formula  space group  system  method  result
MoWSe4  -  atomically thin sheet  GGA-PBEsol  ⟨d_NN⟩ 2.529 Å; height difference Δz between the highest and lowest atoms 3.742 Å; a-axis length 3.244 Å; lattice constant b 5.885 Å; avg. distance from Se to its 3 NNs 2.554 Å
rhombohedral nickel subsulfide  -  (0001) surface, 7.0 Å thin film  GGA-PBEsol  ⟨d_NN⟩ 2.187 Å; extent of the slab's atomic coordinates along the surface normal 5.939 Å; minimum nearest-neighbour distance 2.151 Å
La2Sn  P63/mmc  (10-10) surface, 14.7 Å film  GGA-PBE  ⟨d_NN⟩ 3.231 Å; extent of the slab's atomic coordinates along the surface normal 12.97 Å; minimum nearest-neighbour distance 3.163 Å
LuLaCO  R3m, rhombohedral  (11-20) surface, 7.1 Å thin film  GGA-PBEsol  ⟨d_NN⟩ 2.226 Å; extent of the slab's atomic coordinates along the surface normal 5.694 Å; minimum nearest-neighbour distance 2.137 Å
Th2S3-type titanium(III) oxide  Pnma, orthorhombic  (100) surface, 3.9 Å thin film  GGA-PBE  ⟨d_NN⟩ 1.957 Å; extent of the slab's atomic coordinates along the surface normal 3.803 Å; minimum nearest-neighbour distance 1.862 Å
NiPtGeSi  Pmn2_1, orthorhombic  (100) surface, 5.2 Å thin film  GGA-PBEsol  ⟨d_NN⟩ 2.319 Å; extent of the slab's atomic coordinates along the surface normal 3.559 Å; minimum nearest-neighbour distance 2.231 Å
CoCu  P-3m1  (10-10) surface, 4.3 Å film  GGA-PBEsol  ⟨d_NN⟩ 2.415 Å; extent of the slab's atomic coordinates along the surface normal 2.679 Å; minimum nearest-neighbour distance 2.356 Å
Sc2O3  C2/m  (100) surface, 16.9 Å film  r²SCAN  ⟨d_NN⟩ 2.038 Å; extent of the slab's atomic coordinates along the surface normal 15.58 Å; minimum nearest-neighbour distance 1.990 Å